{"compound": "AlGa₂As₃", "space_group": "Imm2", "system": "+1% strain applied along the [010] axis", "method": "DFT-PBEsol", "longest As–X distance (X = first-shell neighbor) [Å]": 2.474, "average transverse strain [%]": -0.244}